DFT results

* ZrB2 [P6/mmm, no. 191], Si dissolved, Δμ_i ≤ 0 and vacancy E_f ≥ 0 as the only bounds on the rich limits, no limits from other compounds: optB86b-vdW on r²SCAN geometries (remark: the same calculation in r2SCAN missed its lab check; may not be converged with the cell's size; this route is in doubt) equilibrium activation energy Q for diffusion via Zr vacancies in the Zr-rich limit, measured from its lowest-energy site 14.25 eV, equilibrium activation energy Q for diffusion via Zr vacancies in the B-rich limit, measured from its lowest-energy site 6.36 eV
* A-La2O3, Si substituting for La (Si_La), net spin moment: 1 μB for charge 0, 0 μB for charge -1, metastable defect configuration for charge -1: r2SCAN (remark: one charge is never the lowest (negative U); depends on the cell's size; the host also self-traps holes; such energies were too low in their lab check) vertical optical emission energy, defect to valence band, charge -1 before capture 3.49 eV
* (110) CuCl surface, ligand transfer Cl* + Ga(CH3)3 → CH3* + GaCl(CH3)2, which hands CH3 to a top Cu atom (originally bonded to 3 Cl), surface area of 1.60 nm² per cell: transition-state theory on rev-vdW-DF2//r²SCAN+rVV10 (remark: r2SCAN+rVV10 missed its lab check on barriers; a higher saddle may lie on the way; a lower path may exist; other bonds change too; the products lie above the transition state; the whole slab distorted, so it may not be the real surface) log10 of the first-order rate constant in s⁻¹ for reaction of the adsorbed reactant at 150 °C 2.7, log10 of the first-order rate constant in s⁻¹ for reaction of the adsorbed reactant at 250 °C 4.4, log10 of the first-order rate constant in s⁻¹ for reaction of the adsorbed reactant at 350 °C 5.6
* V_P near the interface of pseudomorphic In0.5Ga0.5As on InP(001), 2.3 Å from interface 1 on the InP side, site with 4 In neighbors: r2SCAN (remark: one site in one model; the same calculation in HSE06 missed its lab check) effective electron correlation energy, U_eff, of the defect in charge state +2 -0.42 eV, effective electron correlation energy, U_eff, of the defect in charge state +1 1.09 eV, effective electron correlation energy, U_eff, of the defect in charge state 0 -0.11 eV, effective electron correlation energy, U_eff, of the defect in charge state -1 0.73 eV
* beta-Ga2O3 [C2/m], C on O's site next to S on O's site, charge +1, spin 1/2, on the O site with 3 Ga at a mean 1.91 Å and the O site with 3 Ga at a mean 1.91 Å, about C1 symmetry, nucleus: Ga with 5 O at 1.92 to 2.09 Å and 1 S at 2.35 Å, 3.32 Å from the atom with the most spin: r²SCAN on HSE06 geometries (remark: this charge is never the stable one) C_Q(⁶⁹Ga) 7.33 MHz, Voronoi spin population of the atom 0.011 electrons
* the reaction N2H4* → NH2NH* + H* on Ru(10-15) precovered with 1.2 dmpd per nm², 1.69 nm² cell, dmpd: 2,4-dimethylpentadienyl: harmonic transition-state theory on rev-vdW-DF2 (remark: this method missed its lab check on clean surfaces' barriers; any barrier to entering the layer is left out) log10 of the reactive sticking probability at 300 °C, assuming no blocking by the layer 0.0
* H3O⁺-mediated Ge–Si bond hydrolysis in Ge(SiH3)3–SiH3 (SiGe cluster model) in aqueous solution, 3 additional explicit waters, etchant concentration 1 mol/L, direct mechanism with no adduct formation, alternative to the lowest-energy path located: r²SCAN-D4/SMD//B3LYP-D4 (remark: this method missed its lab check; ωB97M-V's barriers for Ge and SiGe are far above those from measured etch rates) Δ‡G at 25 °C (greatest increase from the reactants or any preceding local minimum) 203.4 kJ/mol
* Pt(111) with adsorbed CH3C(CH2)OH: detailed balance with unit sticking on optB88-vdW//rev-vdW-DF2 (remark: the same calculation in rev-vdW-DF2 missed its lab check on binding energies) log10 of the desorption rate constant in s⁻¹ at 200 °C 2.3, log10 of the desorption rate constant in s⁻¹ at 300 °C 5.0, log10 of the desorption rate constant in s⁻¹ at 400 °C 6.9
* RuTi [Pm-3m, no. 221], vacancy-mediated Na diffusion, substitutional on the Ru site, paired with V_Ru: PBEsol on r²SCAN geometries (remark: not checked against measurements) binding energy of the solute–vacancy pair (positive values mean binding) 0.07 eV
* reaction Ir(hfac)(CO)2* → Ir(CO)2* + hfac* on Ir(211) precovered with 2.2 Si per nm², 1.82 nm² cell, hfac: hexafluoroacetylacetonate: rev-vdW-DF2 (remark: the barrier may be too high, as the path starts above the reactants' lowest state; the saddle has no imaginary mode on a rigid slab) length of the breaking Ir-O bond in the transition state 2.48 Å, Q_ads^TS (Bader, net) -2.27 e, ZPE difference between transition state and initial state -0.05 eV
* P_Mo in free-standing monolayer 2H-MoS2: rev-vdW-DF2 (remark: not checked against measurements) formation energy when neutral (from black P and bcc Mo) 5.17 eV
* amorphous In-Ga-Zn oxide (In:Ga:Zn = 2:1:2), In atom (with a share of the trapped electrons; neighbours O at 2.23, 2.25, 2.25, 2.27 and 2.35 Å; nearest metal Zn at 2.96 Å; 1.68 Å from the defect) at an O vacancy (charge 0; the missing O was bonded to 2 In and 1 Zn; nearest metals In at 1.7 Å, In at 1.9 Å, Zn at 2.0 Å, Zn at 2.9 Å and Ga at 3.6 Å): r2SCAN (remark: not checked against measurements; a learned potential made the glass; with the core hole its sign may differ) initial-state In 1s core-level binding energy shift relative to the In average in the defect-free film 0.14 eV, initial-state chemical shift of the In 1s XPS binding energy from the same atom's defect-free value 0.71 eV